Simulation summary

Ti5Te4 [I4/m] / OFR2 (remark: doubtful: it includes the strain energy of another functional's geometry) / formation enthalpy: -0.74 eV/atom
Rh3In [I4/mmm], substitutional nickel impurity at the rhodium site (site 2 of 2), 6.67% Ni / N12 / electronic density of states near the Fermi level (within about 0.4 eV): 1.096 states/eV per atom
K3RbCl8F4 [I4/mmm] / DFT-PBEsol / calculated E_gap: 2.12 eV
SrCo2Ga2 [I4/mmm], neutral cobalt-on-gallium antisite defect, 25-atom cell / DFT-r2SCAN / electronic density of states near the Fermi level (within about 0.4 eV): 0.659 states/eV per atom / spin polarisation near the Fermi level: -28.43 % / M_tot per cell: 14.1 μB / largest on-site spin moment: 1.854 μB
Cu2ZnSiO4 [C2/m], (010) surface, 4.2 Å film / r2SCAN+rVV10 / specific surface energy: 1.30 J/m2
LaY4Al2 (11-20) [R-3m], 8.0 Å film / DFT-HSE06 / calculated E_gap: 0.00 eV
Nb2WSi2 (100) [P4/mbm], 9.8 Å film / HSE12s / workfunction: 4.45 eV
M-type lutetium tantalate [C2/c], substitutional bismuth impurity at the lutetium site, 1 in 4 / BEEF-vdW / calculated widest DOS gap near the Fermi level EF: 3.698 eV / calculated energy of the lowest unoccupied state relative to the highest occupied state: 3.698 eV